DFT results

Mo5Si3/Si (111) Schottky junction; r²SCAN; interface energy 1.43 J/m²
Lu (0001) deposited on SrY2O4 (100); r2SCAN+rVV10 (remark: this method failed a lab check: work of separation); work of separation 1.70 J/m²
bcc W (110)/Ta3N5 (110) stack; r2SCAN+rVV10 with HSE06 band edges (remark: this method failed a lab check: a barrier's change between two metals on one substrate); electron barrier 0.21 eV; hole barrier 2.02 eV
Bi2MoO6 (100) deposited on InGaP2 (112) [zincblende (110)]; r2SCAN+rVV10; work of separation 0.87 J/m²; shortest distance across 1.93 Å; interface dipole -0.21 eV